Ir(CH2CHCH2)(CO)2* → Ir(CO)2* + CH2CHCH2* on Ir(111) by RPBE//rev-vdW-DF2 (remark: this method puts whole depositions too far uphill) => reaction energy at infinite separation of the adsorbed species -0.01 eV
splitting of surface-bound CH3OH into surface-bound CH3 and OH on the nitrogen-terminated (10-11) face of the epsilon phase of TaN by rev-vdW-DF2 (remark: not checked against measurements) => reaction energy at infinite separation of the adsorbed species -2.12 eV
hydroxylated wurtzite ZnO(0001) (5.6 bridging OH nm⁻²), reaction O-H* + O-ZnEt* → (O)2Zn* + C2H6 (later ligand exchange; following O-H* + ZnEt2 → O-ZnEt* + C2H6; the grafted Zn is bonded to one O and one OH of the surface), 1.08 nm² surface cell by r2SCAN+rVV10 (remark: not checked against measurements; may be largely strain; the polar slab has an unscreened field) => reaction energy to the separated products 0.98 eV, reaction energy ΔE before by-product desorption, products adsorbed 0.69 eV, ΔE_des of the gaseous product 0.30 eV
otherwise clean Ge(001)-2×1, strained by −1.5% in its plane, reaction Cl* + H* → HCl(g) (recombinative desorption) at neighbouring atoms of two dimers in one row (Ge-Cl and Ge-H), 2.48 nm² cell by r2SCAN+rVV10 (remark: not checked against measurements) => reaction energy to the separated products 1.75 eV, reaction energy ΔE before by-product desorption, products adsorbed 1.34 eV, ΔE_des of the gaseous product 0.41 eV
otherwise clean Si(001)-2×1, reaction C2H5* → H* + C2H4(g) (β-hydride elimination; the group's β H atom goes to a surface Si atom that is two bonds from its site) at the two atoms of one dimer (Si-C2H5 and Si-H), 2.36 nm² cell by r2SCAN+rVV10 (remark: not checked against measurements; a state with two lone dangling bonds may have a lower, spin-polarized form) => reaction energy to the separated products 1.88 eV, reaction energy ΔE before by-product desorption, products adsorbed 1.32 eV, ΔE_des of the gaseous product 0.56 eV
decomposition of surface-bound CN into carbon and N adatoms on Cu(111) by optB88-vdW//rev-vdW-DF2 (remark: not checked against measurements) => reaction energy at infinite separation of the adsorbed species 3.40 eV
H atom transfer from adsorbed SiHN(CH3)2 to the Si-terminated (112) surface of tetragonal MoSi2, leaving SiN(CH3)2* by optB88-vdW//rev-vdW-DF2 (remark: not checked against measurements; the surface itself rearranges) => reaction energy at infinite separation of the adsorbed species -0.01 eV
the reaction CH3NC(CH3)(O)NCH3* → Me-amd* + O* on Ru(10-15), Me-amd: N,N'-dimethylacetamidinate by RPBE//rev-vdW-DF2 (remark: not checked against measurements) => reaction energy at infinite separation of the adsorbed species -2.19 eV
TiN (100), bare, reaction C4H12NSi* + H2 → C4H13NSi + H* at a full inhibitor layer of bis(dimethylamino)dimethylsilane (bound by SiMe2(NMe2)2 → SiC4H12N* + C2H6N*; 1.1 per nm²), 1.78 nm² supercell by optB88-vdW//r2SCAN+rVV10 (remark: r2SCAN+rVV10 missed its lab check on layers' densities and losses; other bonds change too) => reaction energy from the separated reactants to the separated products 2.05 eV
Si0.5Ge0.5(100) 2×1 with a single Cl bonded to each dimer atom, etch step (*Ge)(*Si)SiCl2 → the surface without it + SiCl2(g) (SiCl2 leaving; once the site has reacted with 1 HCl), 1.22 nm² surface cell by HSE06-D3(BJ)//r2SCAN+rVV10 (remark: r2SCAN+rVV10 missed its lab check on desorption; includes the strain of a crowded layer; one random arrangement of the alloy) => reaction energy to the separated products 3.16 eV
hydrogenated amorphous silicon nitride (SiN:H) with 20% H (modelled as Si44N62H26), reaction Si-H + HBr → Si-Br + H2 of one molecule with one Si-H bond, at one 1.47 Å bond picked for a low transition state, with the attacked Si bonded to 1 H and 3 N, and the leaving H to 1 Si by PBE0-D3(BJ) on r2SCAN+rVV10 geometries (remark: the same calculation in r2SCAN+rVV10 missed its lab check on reaction energies; the glass is a bond-switching model; the molecule splits at another bond first) => E(reacted glass) + E(gas-phase by-product) − E(pristine glass) − E(gas-phase reactant) -0.08 eV
reaction CHC* → CH* + C* on Si-terminated ZrSi2(021) (axes c < a < b) by RPBE//rev-vdW-DF2 (remark: not checked against measurements) => reaction energy at infinite separation of the adsorbed species -0.70 eV
clean Si(001)-2×1, strained by +3.0% in its plane, reaction Pb (adatom) + Si (top layer) → Pb (top layer) + Si (adatom) (an adatom's exchange into the top layer), 2.51 nm² cell by r2SCAN+rVV10 (remark: not checked against measurements) => energy of the products relative to the reactants 0.27 eV
MoCl4* + B* -> MoCl3* + BCl* on Mo (110) by rev-vdW-DF2 (remark: this method puts whole depositions too far uphill) => reaction energy at infinite separation of the adsorbed species 0.94 eV
splitting of chemisorbed SiBr2 into adsorbed SiBr and a bromine adatom on Si-terminated C54-type TiSi2(111) by rev-vdW-DF2 (remark: not checked against measurements) => reaction energy at infinite separation of the adsorbed species -0.01 eV
SiOCH, modeled as methylated amorphous SiO2 with 2.8 Si-CH3 and 1.4 OH per nm², reaction O-H* + Ru(EtCp)(NC4H4) → O-Ru(EtCp)* + pyrrole (Ru(EtCp)(NC4H4) = (ethylcyclopentadienyl)(pyrrolyl)ruthenium) at a full inhibitor layer of (dimethylamino)trimethylsilane (bound by SiMe3(NMe2) + H* → SiC3H9* + C2H7N; 0.7 per nm²), 1.45 nm² supercell by rev-vdW-DF2//r2SCAN+rVV10 (remark: not checked against measurements; one patch of a glass that a learned potential made; the slab may have a lower form) => reaction energy from the separated reactants to the adsorbed products 0.50 eV, reaction energy from the separated reactants to the separated products 1.49 eV